According to r2SCAN meta-GGA, a Ga atom (bonded to 5 O; 2.70 Å from the defect) at interstitial H (charge -1; as a hydroxyl; nearest metals Ga at 2.4 Å, Zn at 2.5 Å, Zn at 2.6 Å, Zn at 2.6 Å and Ga at 2.7 Å) in Ga-Zn-O in the amorphous phase (Ga:Zn at. ratio 2:1) (remark: not checked against measurements; a learned potential made the glass; metals trap two of the electrons; includes a lasting rearrangement of the glass; without the cell's charged background, about 0.2 eV higher per unit of positive charge; with the core hole its sign may differ) has an initial-state ΔBE(Ga 1s) vs. the Ga mean in the defect-free film of 0.20 eV and an initial-state gallium 1s core-electron binding energy minus that of the same atom without the defect of 0.12 eV.
At the r2SCAN meta-GGA level, a vacancy of O next to interstitial H in alpha-quartz GeO2 (space group P3121) (charge -1) (remark: the vacancy's electrons may be shared out unevenly) shows a mean Bader charge on 2 O atoms at 3.4 Å from the defect centre of -1.26 e, a mean Bader charge on 2 O atoms at 3.8 Å from the defect centre of -1.26 e, a mean Bader charge on 2 O atoms at 4.2 Å from the defect centre of -1.26 e and a mean Bader charge on 2 O atoms at 4.5 Å from the defect centre of -1.26 e.